DFT results

[GGA-PBEsol] GdLaON (P2/m): average bond length from O to its 6 closest atoms = 2.511 Å, average bond length from N to its 6 closest atoms = 2.511 Å
[r2SCAN meta-GGA] Sc₆N₃S₂O (C2/m, no. 12): average bond length from O to its 6 closest atoms = 2.408 Å, average bond length from S to its 6 closest atoms = 2.537 Å
[r2SCAN meta-GGA] Zr₆Ni₂ON (C2/m, no. 12): average bond length from O to its 6 closest atoms = 2.307 Å, average bond length from N to its 6 closest atoms = 2.277 Å
[HSE06 hybrid DFT] Rb2Ra2O3 (C2/m): average bond length from O to its 6 closest atoms = 2.820 Å
[r2SCAN meta-GGA] La₄SeO (Cm, no. 8): average bond length from O to its 6 closest atoms = 2.610 Å, average bond length from Se to its 6 closest atoms = 2.986 Å